{"compound": "rhombohedrally stacked H-MoTe2 bilayer (AbA/BcB from bottom to top)", "system": "out-of-plane pressure of 8 GPa, stacking labeled bottom to top, anions in uppercase", "method": "rev-vdW-DF2 with spin-orbit coupling", "remark": "not checked against measurements", "valence band maximum relative to the vacuum above (at Γ) [eV]": -4.424, "share of the valence band maximum on layer 1 from the bottom [%]": 47, "share of the valence band maximum on layer 2 from the bottom [%]": 53, "conduction band minimum relative to the vacuum above (at K) [eV]": -4.188, "share of the conduction band minimum on layer 1 from the bottom [%]": 99, "share of the conduction band minimum on layer 2 from the bottom [%]": 1}